{"compound": "orthorhombic YBO₂Se", "space_group": "Cmc2₁", "method": "DFT-r2SCAN", "average volume of yttrium atoms by Bader partitioning [Å^3]": 14.1, "average volume of boron atoms by Bader partitioning [Å^3]": 1.6, "average volume of oxygen atoms by Bader partitioning [Å^3]": 16.5, "average volume of selenium atoms by Bader partitioning [Å^3]": 39.4}
{"compound": "cubic Ni₂₁Si₂B₆", "space_group": "Fm-3m", "method": "DFT-r2SCAN", "average volume of nickel atoms by Bader partitioning [Å^3]": 10.0, "average volume of silicon atoms by Bader partitioning [Å^3]": 11.6, "average volume of boron atoms by Bader partitioning [Å^3]": 7.1}
{"compound": "tetragonal Sr₂Rh₄Bi₃Sb", "space_group": "P-4m2", "method": "DFT-r2SCAN", "average volume of strontium atoms by Bader partitioning [Å^3]": 19.6, "average volume of rhodium atoms by Bader partitioning [Å^3]": 23.2, "average volume of bismuth atoms by Bader partitioning [Å^3]": 26.5, "average volume of antimony atoms by Bader partitioning [Å^3]": 25.0}
{"compound": "cubic TiCoRhAl", "space_group": "F-43m", "method": "DFT-r2SCAN", "average volume of titanium atoms by Bader partitioning [Å^3]": 9.1, "average volume of cobalt atoms by Bader partitioning [Å^3]": 15.3, "average volume of rhodium atoms by Bader partitioning [Å^3]": 22.3, "average volume of aluminum atoms by Bader partitioning [Å^3]": 6.5}
{"compound": "hexagonal Ti₆VSb₂", "space_group": "P-62m", "method": "DFT-r2SCAN", "average volume of titanium atoms by Bader partitioning [Å^3]": 13.3, "average volume of vanadium atoms by Bader partitioning [Å^3]": 22.7, "average volume of antimony atoms by Bader partitioning [Å^3]": 29.8}
{"compound": "orthorhombic Y₄PTe₃", "space_group": "Cmmm", "method": "r2SCAN+rVV10", "average volume of yttrium atoms by Bader partitioning [Å^3]": 16.7, "average volume of phosphorus atoms by Bader partitioning [Å^3]": 32.5, "average volume of tellurium atoms by Bader partitioning [Å^3]": 40.2}
{"compound": "monoclinic IrPt₂Ge₄", "space_group": "C2/m", "method": "DFT-r2SCAN", "average volume of iridium atoms by Bader partitioning [Å^3]": 19.5, "average volume of platinum atoms by Bader partitioning [Å^3]": 20.0, "average volume of germanium atoms by Bader partitioning [Å^3]": 14.8}
{"compound": "trigonal InGaHfCl₆", "space_group": "P312", "method": "r2SCAN+rVV10", "average volume of indium atoms by Bader partitioning [Å^3]": 32.0, "average volume of gallium atoms by Bader partitioning [Å^3]": 23.2, "average volume of hafnium atoms by Bader partitioning [Å^3]": 11.6, "average volume of chlorine atoms by Bader partitioning [Å^3]": 33.0}